With HSE06-D3//r2SCAN+rVV10, we obtain for Zr(NEtMe)4 adsorbed on bare bixbyite Y2O3(111) (adsorbed as the whole molecule, 0.52 per square nanometre) (remark: not checked against measurements) an E$_{slab}$+ads − E$_{slab}$ − E$_{ads}$,free of -3.72 eV. With ωB97X-D3(BJ), we obtain for gaseous CH2tBu (name: neopentyl radical) a Hirshfeld group charge of CH$_2$ of 0.00 e, a net Hirshfeld charge on the carbon atom carrying no hydrogen atoms of -0.02 e, a Hirshfeld partial charge of each CH$_3$ moiety of 0.01 e, a Hirshfeld spin density on the CH$_2$ group of 0.85, a Hirshfeld spin population ρ$_s$ of the C center without bonds to H of 0.05 and a minimum Hirshfeld spin population on a single CH$_3$ group of 0.02. Calculations on the reaction NH3* + O* → NH2* + OH* on Mo(110) precovered with 8.0 O per nm² (1.12 nm² cell) with RPBE//rev-vdW-DF2 (remark: not checked against measurements) yield a reaction energy with each species adsorbed separately of 0.48 eV. Calculations on a metal with a share of the trapped electrons at an O vacancy holding one H (charge -1; with two electrons trapped on metals) in non-crystalline In–Ga–Zn oxide with [In]:[Ga]:[Zn] = 1:4:1 with HSE06 on r2SCAN geometries (remark: such values missed their lab check, which had only other elements; a learned potential made the glass; some sites include a lasting rearrangement of the glass; most sites are probably less stable than at charge +1) yield an absolute value of C_Q(¹¹⁵In), averaged over 4 In-occupied sites of 321 MHz, a magnitude of the ¹¹⁵In NQCC C_Q, lowest of 4 In-occupied sites of 154 MHz, a largest absolute ¹¹⁵In quadrupole coupling constant C_Q among 4 sites where the atom is In of 536 MHz and a 1σ spread in the magnitude of C_Q(¹¹⁵In) across 4 In sites of 159 MHz. Calculations on Mn-doped m-ZrO$_2$ (P21/c), 6.25 cat% Mn, with 3.12% compensating O vacancies (fully relaxed Zr$_{30}$Mn$_2$O$_{62}$ supercell, one special quasi-random structure) with DFT (PBEsol) yield an average low-frequency dielectric constant at constant strain of 20.4, a lowest principal clamped static permittivity ε^S of 17.3, a median principal value of the static relative permittivity tensor, constant strain of 21.2 and a largest principal static ε$_r$ at constant strain of 22.6. Calculations on the intermediate in the aqueous cleavage of the Si-Si bond of SiHF2-SiH3 (a cluster model of silicon) by water (3 further explicit waters, in pure water, associative path; at this point: adduct) with ωB97M-V/SMD//B3LYP-D4 yield a Si-Si WBO (bond to leaving group) of 0.91, an IAO net charge q(Si) of the central atom of 1.32 e, a net atomic charge of the leaving Si from IAO population analysis of 0.28 e and a bond order (Wiberg) of the new Si–O linkage of 0.64. Calculations on an isolated pair of neutral Ar and Lu atoms (lowest electronic state found, head-on collision, by centre-of-mass energy) with scalar-relativistic Hartree-Fock (remark: not checked against measurements) yield a minimum approach distance at an energy of 1000 eV of 0.589 Å and a minimum approach distance at an energy of 3000 eV of 0.419 Å. With DFT (PBEsol), we obtain for Hf$_{0.5}$Zr$_{0.5}$O$_2$ (polar orthorhombic Pca2₁) doped with Y on 18.8% of the cation sublattice and charge-balanced by vacancies on 4.69% of O sites (fully relaxed Hf$_{13}$Zr$_{13}$Y$_6$O$_{61}$ supercell, one special quasi-random structure) (remark: not checked against measurements; the polar phase is strongly distorted; a more distorted form of the stress-free polar phase is lower) an average ion-clamped dielectric constant ε$_∞$ of 5.06. Calculations on an isolated [110] wire in vacuum, 1.07 nm in diameter, of rhodium silicide (P2$_1$3) (wire stoichiometry Rh$_{23}$Si$_{23}$, 46 atoms in the 1D unit cell) with RPBE on rescaled r2SCAN geometries (remark: this method missed its lab check on elements' work functions) yield a WF of 4.53 eV. With DFT (PBEsol), we obtain for Ba-doped antipolar orthorhombic Pbca HfO$_2$ with 3.12% Ba on the cation sites and 1.56% charge-compensating O vacancies on the O sites (epitaxially strained to the (001) plane of the polar phase at +1% biaxial strain, in its own lowest-energy orientation, single Hf$_{31}$BaO$_{63}$ SQS) (remark: not checked against measurements) a film energy relative to the polar orthorhombic phase (Pca2_1) film of -21.8 meV per formula unit. With DFT (PBEsol), we obtain for the hcp Ru(0001) / Zr-terminated CrB-type ZrSi(010) junction (listed from the bottom up, matched at 15:7 surface cells, strained by up to 2.1%, each crystal's close-packed rows turned from the last one's by 5°) (remark: the same calculation in r2SCAN missed its lab check; an idealized interface) a work of adhesion between lower Ru and upper ZrSi of 3.82 J/m^2. With r2SCAN + Kubo-Greenwood on PBEsol geometries, we obtain for a random distribution of aluminum vacancies in purple plague (Fm$\bar{3}$m) (Al-site fraction 9%, overall site fraction 5.8/100, no phonons, direction-averaged) (remark: not checked against measurements; spin-orbit coupling, which is left out, would probably raise it) a residual electrical resistivity of 40.5 μΩ·cm and a concentration-normalised residual resistivity of the defects of 7.0 μΩ cm per % of sites. Calculations on an oxygen–indium divacancy (VO–VIn) in IGZO (P2/m) (Ga and Zn ordered in rows, charge 0, spin 1/2, on the In site with 6 O at a mean 2.19 Å and the O site with 3 In and 1 Zn at a mean 2.12 Å, about Cs symmetry, nucleus: In with 6 O at 2.09 to 2.26 Å, 2.22 Å from the atom with the most spin, mean of 2 alike) with HSE06 hybrid DFT (remark: the isotropic part lacks core polarization) yield a Fermi contact hyperfine parameter a of ¹¹⁵In of -79.5 MHz and a ¹¹⁵In dipolar hyperfine coupling T (A∥ = A$_{iso}$ + 2T) of -2.16 MHz. With r2SCAN meta-GGA, we obtain for nickel monoboride (Cmcm) an a-axis lattice constant of 2.9183 Å, a b of 7.3053 Å and a c-axis length of 2.9629 Å. Experiment gives it a = 2.93 Å (oC8, on the paper's own axes). Calculations on the aqueous cleavage of the Si-H bond of Si(SiH3)(NH2)(OH)-H (a cluster model of silicon with nitrogen) by F⁻ (associative attack at 1 molar etchant, with 3 more water molecules included explicitly) with B3LYP-D4/C-PCM (remark: this method missed its lab check) yield a ΔG at 25 °C from the lower to the upper of the two points defining the ωB97M-V barrier of 75.6 kJ mol⁻¹. With ωB97M-V//r2SCAN+rVV10, we obtain for the reaction Ru(CO)3(tmm·H)* + H2 → RuH(CO)3(tmm·H)* + H* (with that H on an atom that held the fragment, and then RuC7H8O3 leaves to the gas) on amorphous TiO$_2$ at a coverage of 4.1 OH/nm² after conversion of one O-H* site to O-Ru(CO)$_3$(tmm·H)* by Ru(tmm)(CO)$_3$ with no gaseous byproduct (1.46 nm² supercell) (remark: not checked against measurements; one patch of a glass that a learned potential made) a reaction energy from the separated reactants to the adsorbed products of -0.47 eV, an overall reaction energy, separated reactants to separated products of 0.47 eV and a by-product desorption energy of 0.95 eV. With RPBE//r2SCAN+rVV10, we obtain for the ligand transfer F* + Sn(acac)2 → acac* + SnF(acac), which hands acac to a top In atom (originally bonded to 6 F) on InF$_3$ (01$\bar{1}$2) (1.17 nm² surface cell) (remark: not checked against measurements; crowded by its periodic images) a reactant adsorption energy before reaction (negative means binding) of 0.15 eV. With PBE0-D3(BJ)//ωB97X-D3(BJ), we obtain for the SiClI$_2$ + F⁺ + 2e⁻ channel in the electron ionization of gas-phase SiFClI$_2$ (remark: not checked against measurements) a minimum energy thermochemically required for the reaction at 0 K of 23.45 eV. With r2SCAN meta-GGA, we obtain for rhenium substituting for hafnium (ReHf) in monoclinic hafnia (P2$_1$/c) (total magnetization (μB): 3 for q = 0, 2 for q = -1) (remark: such barriers missed their lab check, and real ones can be far lower) a classical barrier for electron capture at charge state 0 (configuration-coordinate diagram) of 0.00 eV and a Marcus activation energy for electron capture by the defect in charge state 0 of 0.00 eV. With DD-RSH-CAM, we obtain for ruthenium substituting for indium (RuIn) in zincblende indium phosphide a free-to-bound emission linewidth at room temperature (hole capture in charge state 0) of 0.27 eV. With PBEsol on r2SCAN geometries, we obtain for interstitial molybdenum (Mo$_\text{i}$) in tungsten disilicide (I4/mmm) (remark: not checked against measurements; may not be converged with the cell's size) an E$_{sol}$(Mo) vs. bulk Mo of 8.11 eV. Calculations on the reaction Si-H + H2O → Si-OH + H2 of one molecule with one Si-H bond in a-SiCN:H with 21 at.% H (modeled as Si$_{46}$N$_{32}$C$_{26}$H$_{28}$) (at one 1.46 Å bond picked as typical, with the attacked Si bonded to 1 H and 3 N, and the leaving H to 1 Si, in the product) with r2SCAN+rVV10 (remark: the glass is a bond-switching model) yield a distance of the molecule's oxygen atom from the attacked silicon atom of 1.62 Å. With HSE06 on r2SCAN geometries, we obtain for P-doped Ge (Fd-3m, 8.1×10²⁰ cm⁻³, 1.85 at.% substitutional P) (neutral dopants on a regular lattice, r2SCAN cell of the dopant-free crystal, SOC off, L valley used for the CBM) (remark: this method missed its lab check; the sampled k-points may miss some valleys) an absorption-edge upshift ΔE (undoped host + jellium, same electron concentration n) of 0.474 eV, an optical effective mass of the undoped host with the same number of electrons added in a jellium background of 0.175 m_0 and an unscreened plasma energy ħω_p of the undoped host at the same electron density in jellium of 2.53 eV. Calculations on TaBr* + NH$_2$* formation from Ta(NH$_2$)Br* on the (10$\bar{1}$1) plane of ε-TaN with a terminating N layer with harmonic transition-state theory on rev-vdW-DF2 (remark: this method missed its lab check on barriers) yield a log10 of the rate constant of the forward reaction in s⁻¹ at 200 °C of 5.6, a log10 of the rate constant of the forward reaction in s⁻¹ at 300 °C of 6.9, a log10 of the rate constant of the forward reaction in s⁻¹ at 400 °C of 7.8 and a log₁₀(k_−1/s⁻¹), reverse step, per site with θ = 1 for each reacting adsorbate, T = 300 °C of 6.5.